| Formula | Symmetry | Functional | Absorption of a small sphere in water (400 to 700 nm) [μm²/μm³] | Absorption of a small sphere in water (700 to 1350 nm) [μm²/μm³] |
|---|---|---|---|---|
| Ca3Ni3Si2 | Pnma | r2SCAN meta-GGA | 31 | 6.3 |
| orthorhombic ScC | Pnma, No. 62 | r2SCAN meta-GGA | 12 | 8.0 |